Computed values

Sn3Ge3N8 (Pm), -3% biaxial strain in the (001) plane
functional: DFT (PBEsol)
calculated band gap: 0.77 eV